First-principles data

rev-vdW-DF2 run on VN2S6 (space group R3) finished: density of states within about 0.2 eV of the Fermi energy = 0.433 states/eV per atom
r2SCAN+rVV10 run on TiZrSe3Te (space group Cm, no. 8), at 4.5 GPa (remark: doubtful: the average over energy may be far from the value at the Fermi level itself, and can even change the other way) finished: density of states within about 0.2 eV of the Fermi energy = 0.190 states/eV per atom
PBEsol run on Ga2CuNi3Hf2 (space group P3m1, no. 156), under uniaxial strain of +1.5% in the [0001] direction finished: density of states within about 0.2 eV of the Fermi energy = 0.459 states/eV per atom, strain energy E_s = 2.258 meV/atom, uniaxial stress (+ tensile, − compressive) = 3.399 GPa
PBEsol run on ordered Al0.5Ga0.5 (space group R-3m, no. 166), -1% (0001) biaxial strain finished: density of states within about 0.2 eV of the Fermi energy = 0.398 states/eV per atom, average Fermi velocity = 14.01 10⁵ m/s
r2SCAN run on La2Cd2Ge (space group Cmcm), -1.5% uniaxial strain along [100] finished: density of states within about 0.2 eV of the Fermi energy = 0.824 states/eV per atom
PBEsol run on In2CuCoNi2 (space group P3m1, no. 156), +3% (0001) biaxial strain, out-of-plane dimension fixed finished: density of states within about 0.2 eV of the Fermi energy = 0.700 states/eV per atom, near-E_F spin polarization = -16.76 %, largest local magnetic moment (spin contribution) = 0.845 μB, mean in-plane stress (negative in compression) = 9.539 GPa
PBEsol run on Co3Ir3W2 (space group P-6m2, no. 187), -0.75% (11-20) biaxial strain finished: density of states within about 0.2 eV of the Fermi energy = 0.687 states/eV per atom, near-E_F spin polarization = 7.54 %, largest local magnetic moment (spin contribution) = 0.506 μB, strain energy E_s = 3.144 meV/atom, mean in-plane stress (negative in compression) = -5.049 GPa
TASK run on TaSnTiS6 (space group R3, no. 146), -0.8% (0001) biaxial strain finished: density of states within about 0.2 eV of the Fermi energy = 0.192 states/eV per atom
r2SCAN run on Cu3Ba2 (space group R-3m, no. 166) finished: density of states within about 0.2 eV of the Fermi energy = 0.509 states/eV per atom
MS-B86bl run on ZnCu3Au4 (space group I4/mmm, no. 139) finished: density of states within about 0.2 eV of the Fermi energy = 0.306 states/eV per atom
PBEsol run on SnRbTe2 (space group I4/mcm, no. 140), keeping the KSnTe2 lattice finished: density of states within about 0.2 eV of the Fermi energy = 0.295 states/eV per atom
LDA run on Zr2WRu3Si3 (space group Amm2) finished: density of states within about 0.2 eV of the Fermi energy = 0.573 states/eV per atom
r2SCAN run on VCoGe (space group P63mc) finished: density of states within about 0.2 eV of the Fermi energy = 0.271 states/eV per atom, Hill shear modulus = 81.98 GPa, Young's modulus (Voigt–Reuss–Hill average) = 212.1 GPa, relative energy vs. the P4/nmm polymorph = -255.7 meV/atom, ν_H = 0.293, isotropic aggregate V_P = 5.999 km s⁻¹
r2SCAN run on V4CuNi3 (space group Fmm2), +0.75% biaxial strain in the (001) plane finished: density of states within about 0.2 eV of the Fermi energy = 1.113 states/eV per atom, strain energy E_s = 1.455 meV/atom, mean in-plane stress (negative in compression) = 2.708 GPa
PBEsol run on AuMnO2 (space group R-3m) finished: density of states within about 0.2 eV of the Fermi energy = 0.522 states/eV per atom, average Fermi velocity = 2.213 10⁵ m/s, near-E_F spin polarization = 73.32 %, largest local magnetic moment (spin contribution) = 3.678 μB
PBEsol run on Ni3HfSi4 (space group Pm, no. 6), -4.5% (010) biaxial strain, out-of-plane dimension fixed finished: density of states within about 0.2 eV of the Fermi energy = 0.369 states/eV per atom, strain energy E_s = 75.60 meV/atom, mean in-plane stress (negative in compression) = -22.05 GPa
r2SCAN run on Zn3Sb2 (space group C2/m, no. 12), +1.2% (010) biaxial strain (remark: doubtful: the average over energy may be far from the value at the Fermi level itself, and can even change the other way) finished: density of states within about 0.2 eV of the Fermi energy = 0.023 states/eV per atom
PBEsol run on CrMoN2 (space group P-3m1) finished: density of states within about 0.2 eV of the Fermi energy = 0.651 states/eV per atom, average Fermi velocity = 4.508 10⁵ m/s
r2SCAN run on ordered InAs0.8Sb0.2 (space group R-3m, no. 166) finished: density of states within about 0.2 eV of the Fermi energy = 0.476 states/eV per atom
r2SCAN run on FeCaSi2 (space group Cmcm, no. 63), at 2.5 GPa finished: density of states within about 0.2 eV of the Fermi energy = 0.597 states/eV per atom, largest local magnetic moment (spin contribution) = 1.696 μB
PBEsol run on Al2Cr3NbC2 (space group P3m1, no. 156) finished: density of states within about 0.2 eV of the Fermi energy = 0.718 states/eV per atom, Hill shear modulus = 134.7 GPa, Young's modulus (Voigt–Reuss–Hill average) = 327.8 GPa, C11 = 363.4 GPa, C12 = 90.99 GPa, C13 = 120.0 GPa
LDA run on Ag5ZrLu4 (space group P4/mmm, no. 123), keeping the Sc4ZrAg5 lattice finished: density of states within about 0.2 eV of the Fermi energy = 0.721 states/eV per atom
r2SCAN run on AlIn3N2Sb2 (space group Pmm2, no. 25) finished: density of states within about 0.2 eV of the Fermi energy = 0.272 states/eV per atom
GAM run on Cd2TaTi3C2 (space group P3m1, no. 156), keeping the Ti3TaIn2C2 lattice finished: density of states within about 0.2 eV of the Fermi energy = 0.628 states/eV per atom
HSE06 run on Pb3GeO (space group Pm-3m, no. 221) (remark: doubtful) finished: density of states within about 0.2 eV of the Fermi energy = 0.177 states/eV per atom
r2SCAN+rVV10 run on La2Ag3Pd (space group Pmm2), on the lattice of La2Ag3Ni finished: density of states within about 0.2 eV of the Fermi energy = 0.699 states/eV per atom
PBEsol+SOC run on RuO2 (space group P42/mnm, no. 136), applied [100]–[001] shear of +6.75% finished: density of states within about 0.2 eV of the Fermi energy = 0.600 states/eV per atom
r2SCAN+rVV10 run on CdNi5P (space group P4/mmm, no. 123) finished: density of states within about 0.2 eV of the Fermi energy = 0.840 states/eV per atom
LDA run on PtAgCuAl (space group Pmmm) finished: density of states within about 0.2 eV of the Fermi energy = 0.377 states/eV per atom, average Fermi velocity = 7.005 10⁵ m/s
PBEsol run on GaW2C (space group R3m, no. 160) finished: density of states within about 0.2 eV of the Fermi energy = 0.625 states/eV per atom, average Fermi velocity = 4.459 10⁵ m/s, Hill shear modulus = 92.18 GPa, Young's modulus (Voigt–Reuss–Hill average) = 242.2 GPa, C11 = 300.7 GPa, C12 = 110.3 GPa
optB88-vdW run on PbGeP2 (space group I-42d, no. 122), keeping the CdGeP2 lattice finished: density of states within about 0.2 eV of the Fermi energy = 0.323 states/eV per atom
optB88-vdW run on Cr2V2C3 (space group C2/m, no. 12), +1.5% (001) biaxial strain finished: density of states within about 0.2 eV of the Fermi energy = 0.704 states/eV per atom